Calculated properties

COH adsorbed on Ir(111) | rev-vdW-DF2 | Bader net charge Q_ads -0.21 e | Δφ on adsorption at 1.03 nm² per adsorbate -0.36 eV | highest-frequency harmonic mode of the adsorbate 3553 1/cm
Al(N(CH3)2)3Cl(ads) on aluminum/cobalt-terminated CoAl(110) | rev-vdW-DF2 | Bader net charge Q_ads -0.69 e | Δφ on adsorption at 1.6 nm² per adsorbate -0.39 eV | highest-frequency harmonic mode of the adsorbate 3081 1/cm
MoCl5 adsorbed on OH-terminated 4H-SiC(0001), with one OH on each top Si atom, associative (non-dissociative) adsorption at 1.02 nm⁻² | r2SCAN+rVV10 (remark: the gap nearly closes, so it's sensitive to the cell and method; an idealized termination) | sum of the net atomic Bader charges over the adsorbate 0.01 e | VL shift upon adsorption -0.51 eV | magnitude of the net Hirshfeld spin moment on the adsorbate 1.00 μ_B
C2H5 on the Ni/Si-terminated (111) surface of NiSi | rev-vdW-DF2 | Bader net charge Q_ads -0.61 e | Δφ on adsorption at 1.16 nm² per adsorbate -0.26 eV | highest-frequency harmonic mode of the adsorbate 2991 1/cm
surface-bound CH3C(CH)NCCH3 on silicon-terminated CoSi2(111) | rev-vdW-DF2 | Bader net charge Q_ads -1.90 e | Δφ on adsorption at 1.12 nm² per adsorbate -0.84 eV | highest-frequency harmonic mode of the adsorbate 3046 1/cm
SiH2SiH2 adsorbate on the silicon-terminated (111) face of TiSi2 in the C54 structure | rev-vdW-DF2 | Bader net charge Q_ads -0.17 e | Δφ on adsorption at 1.36 nm² per adsorbate 0.01 eV | highest-frequency harmonic mode of the adsorbate 2111 1/cm
HfCl* on Si-terminated HfSi(210) (cell axes b < c < a) | rev-vdW-DF2 | Bader net charge Q_ads 0.25 e | Δφ on adsorption at 1.07 nm² per adsorbate -0.33 eV | highest-frequency harmonic mode of the adsorbate 285 1/cm
SF6 adsorbed on fluorinated monoclinic ZrO2(-111), with 18.0 F per nm², coverage 0.75 per nm², intact | r2SCAN+rVV10 (remark: the surface is metastable, as it has a lower form) | sum of the net atomic Bader charges over the adsorbate 0.00 e | VL shift upon adsorption -0.24 eV